Calculated properties

non-crystalline In–Ga–Zn oxide with [In]:[Ga]:[Zn] = 2:1:3, nearest metal to an H on metal at an O vacancy holding two H (charge +2) by LAK ΔSCF on r2SCAN geometries (remark: not checked against measurements; a learned potential made the glass; some sites include a lasting rearrangement of the glass) → 1σ of the In 3d CLS (N = 4 sites with In as that atom) 0.14 eV
non-crystalline In–Ga–Zn oxide with [In]:[Ga]:[Zn] = 1:1:4, metal with a share of the trapped electrons at interstitial H (charge -1; with two electrons trapped on metals) by LAK ΔSCF on r2SCAN geometries (remark: not checked against measurements; a learned potential made the glass; some sites may ionize in a larger cell; some sites aren't minima in HSE06; some sites include a lasting rearrangement of the glass; most sites are probably less stable than at charge +1) → 1σ of the In 3d CLS (N = 26 sites with In as that atom) 0.25 eV
a-InGaO (In:Ga = 2:1), nearest metal to an H on metal at an O vacancy holding one H (charge -1; with two electrons trapped on metals) by HSE06 ΔSCF on r2SCAN geometries (remark: not checked against measurements; a learned potential made the glass; most sites may ionize in a larger cell; some sites include a lasting rearrangement of the glass; most sites are probably less stable than at charge +1) → 1σ of the In 3d CLS (N = 8 sites with In as that atom) 0.37 eV
a-InZnO (In:Zn = 1:2), metal with a share of the trapped electrons at interstitial H (charge -1; with two electrons trapped on metals) by HSE06 ΔSCF on r2SCAN geometries (remark: not checked against measurements; a learned potential made the glass; most sites may ionize in a larger cell; most sites include a lasting rearrangement of the glass; most sites are probably less stable than at charge +1) → 1σ of the In 3d CLS (N = 32 sites with In as that atom) 0.29 eV, 1σ of the Zn 2p CLS (N = 16 sites with Zn as that atom) 0.38 eV